Computed values

| crystal | symmetry | theory | result |
|---|---|---|---|
| LiTlThSe<sub>3</sub> | Cmcm, orthorhombic | r²SCAN with spin–orbit coupling | valence spin splitting 0.00 meV; valence spin splitting coefficient α 0.00 eV Å; conduction spin splitting 0.00 meV; conduction spin splitting coefficient α 0.00 eV Å |
| FeMo3S4 | P-1 | r²SCAN | mean Bader charge (Fe) 1.02 e; mean Bader charge (Mo) 0.96 e; mean Bader charge (S) -0.97 e |
| RhIr3Ge4 | Pm | r²SCAN | reflectance (450 nm) 47 %; reflectance (550 nm) 44 %; reflectance (633 nm) 46 %; reflectance (650 nm) 46 % |
| Sc5Ir6Sn | Immm | r²SCAN | mean Bader charge (Sc) 1.64 e; mean Bader charge (Ir) -1.49 e; mean Bader charge (Sn) 0.74 e |